Computed values

[DFT-r2SCAN] Ag5Mg7Ca (No. 44): mean Bader basin volume (Ca) = 16.1 Å³, mean Bader basin volume (Mg) = 10.3 Å³, mean Bader basin volume (Ag) = 35.8 Å³
[DFT-r2SCAN] Zr2LiNa3S6 (No. 12): electrons per atom (filled shells, Zr 4d) = 2.5, electrons per atom (filled shells, S 3p) = 4.9, band centre from the valence band top (filled shells, S 3p) = -1.87 eV
[DFT-r2SCAN] AgHgF3 (R3c): hole mass (in the ab plane) = 6.5 m_e, hole mass (along c) = 18 m_e
[DFT-r2SCAN] PdEu2H6 (No. 139): magnetisation = 1.66 T, spin polarisation at Fermi level = 84 %
[DFT-r2SCAN] Ga4PtPd2Ba (No. 166): electrons per atom (filled shells, Ba 5p) = 5.9, band centre from the Fermi level (filled shells, Ba 5p) = -13.77 eV, electrons per atom (filled shells, Pd 4d) = 9.3, band centre from the Fermi level (filled shells, Pd 4d) = -3.51 eV, electrons per atom (filled shells, Pt 5d) = 9.0, band centre from the Fermi level (filled shells, Pt 5d) = -4.05 eV
[r2SCAN+U+rVV10] GaFeCl6 (No. 8): electron density of states mass = 19 m_e, effective density of conduction states at 300 K = 2e+21 per cm³, distance to the next conduction band of its spin = 0.00 eV, hole mass = 7.2 m_e, hole density of states mass = 11 m_e, effective density of valence states at 300 K = 9.3e+20 per cm³
[DFT-r2SCAN] NiTiB4 (No. 191): mean interband ε2 from 800 to 2500 nm = 39
[DFT-HSE06] MnSn2F11 (C2): calculated band gap = 2.91 eV
[r2SCAN+rVV10] Cs2ScBr5 (I4mm): mean electron mass = 5.20 m_e
[DFT-r2SCAN] Au5Zn3In (P63/mcm): width of hyperbolic range = 0.00 eV, mean interband ε2 from 800 to 2500 nm = 59
[DFT-r2SCAN] Ni12Ti3Sb (No. 123): states at the Fermi level = 0.40 per eV per atom
[DFT-r2SCAN] Os4BaSb12 (No. 204): energy of formation = -0.23 eV/atom
[DFT-r2SCAN] Ca2TaPt3Si4 (P-4m2): elastic constant (C11) = 184 GPa, elastic constant (C12) = 102 GPa, elastic constant (C13) = 112 GPa, elastic constant (C33) = 203 GPa, elastic constant (C44) = 51.0 GPa, elastic constant (C66) = 48.3 GPa
[r2SCAN+rVV10] LiAgSn2Br6 (R3): volume = 30.0 Å³/atom
[DFT-r2SCAN] Mg2Rh2Ge (Immm): field gradient Vzz (Mg) = -1.25 ×10²¹ V/m², field gradient's asymmetry (Mg) = 0.49, quadrupole coupling size (Mg) = 6.00 MHz, highest NQR line (Mg) = 1.73 MHz, field gradient Vzz (Rh) = -12.2 ×10²¹ V/m², field gradient's asymmetry (Rh) = 0.13
[DFT-r2SCAN] LaMg4Si2 (P42/mnm): mean Bader charge (La) = 1.40 e, mean Bader charge (Si) = -3.00 e
[DFT-r2SCAN] Pd3MgCa2 (No. 166): field gradient's asymmetry (Pd) = 0.90, quadrupole coupling size (Pd) = 190 MHz, highest NQR line (Pd) = 51.1 MHz
[DFT-r2SCAN] Al3Au9Sr (No. 12): states at the Fermi level = 0.30 per eV per atom
[DFT-r2SCAN] Er2PbS4 (No. 62) (remark: 4f levels left out): energy above hull = 0.0 meV/atom, density = 6.59 g/cm³, formation energy with spin-orbit coupling = -1.876 eV/atom; vs lab value: Er2PbS4 (orthorhombic, Cmc21): density 6.616 g/cm³ (X-ray density)
[DFT-r2SCAN] RhNiYGe2 (No. 119): resistivity times mean free path along worst axis = 21.2 ×10⁻¹⁶ Ω m²
[DFT-r2SCAN] La3Si2O7Cl3 (No. 4): elastic constant (C11) = 145 GPa, elastic constant (C12) = 56.1 GPa, elastic constant (C13) = 59.5 GPa, elastic constant (C22) = 132 GPa, elastic constant (C23) = 52.8 GPa, elastic constant (C33) = 155 GPa
[DFT-r2SCAN] Ga2InMg3 (No. 123): unscreened plasma energy of free electrons = 9.48 eV, least unscreened plasma energy over polarisations = 8.88 eV, lowest plasmon = 12.51 eV, plasmonic quality −ε1/ε2 at 633 nm = 0.44, sunlight absorbed by an opaque piece = 16 %, daylight through a 10 nm film = 15 %
[DFT-r2SCAN] TlSCN (Pbcm): field gradient Vzz (Tl) = -2.86 ×10²¹ V/m², field gradient's asymmetry (Tl) = 0.77, field gradient Vzz (C) = -3.37 ×10²¹ V/m², field gradient's asymmetry (C) = 0.00, field gradient Vzz (N) = -4.87 ×10²¹ V/m², field gradient's asymmetry (N) = 0.06
[DFT-r2SCAN] HfZr6In5 (P2/m): states at the Fermi level = 0.80 per eV per atom
[DFT-r2SCAN] Sn2Al3FeZr3 (No. 189): energy of formation = -0.44 eV/atom
[r2SCAN+U] Na7Fe3O8 (P-1): nearest neighbours (Fe–O) = 1.84 Å, nearest neighbours (Na–O) = 2.23 Å
[DFT-r2SCAN] Ni2YCaGe4 (No. 38): field gradient Vzz (Ca) = 1.26 ×10²¹ V/m², field gradient's asymmetry (Ca) = 0.48, quadrupole coupling size (Ca) = 1.24 MHz, highest NQR line (Ca) = 0.260 MHz, field gradient Vzz (Y) = 3.59 ×10²¹ V/m², field gradient's asymmetry (Y) = 0.58
[DFT-r2SCAN] AgPd5Y3 (No. 193): plasma frequency = 4.30 eV, rms Fermi velocity = 5.68 ×10⁵ m/s, resistivity times mean free path = 16.1 ×10⁻¹⁶ Ω m², lowest plasma frequency = 4.16 eV, highest plasma frequency = 4.57 eV, resistivity times mean free path along best axis = 14.5 ×10⁻¹⁶ Ω m²
[DFT-r2SCAN] Al2PdNi3Hf2 (No. 115): field gradient Vzz (Hf) = -1.99 ×10²¹ V/m², field gradient's asymmetry (Hf) = 0.36, quadrupole coupling size (Hf) = 162 MHz, highest NQR line (Hf) = 34.2 MHz, field gradient Vzz (Pd) = 0.37 ×10²¹ V/m², field gradient's asymmetry (Pd) = 0.00
[DFT-r2SCAN] Fe2Y (No. 141): magnetisation = 0.87 T, spin polarisation at Fermi level = -64 %; vs lab value: Fe2Y (Fd-3m): saturation moment per atom 0.967 μB (0 K)
[DFT-r2SCAN] Ni3Sc5 (No. 193): colour CIELAB (L*) = 78, colour CIELAB (a*) = -3, colour CIELAB (b*) = -1, colour CIELAB (C*) = 3
[DFT-r2SCAN] Al4Cr (No. 87): elastic constant (C11) = 136 GPa, elastic constant (C12) = 88.0 GPa, elastic constant (C13) = 58.2 GPa, elastic constant (C33) = 151 GPa, elastic constant (C44) = 61.8 GPa, elastic constant (C66) = 72.4 GPa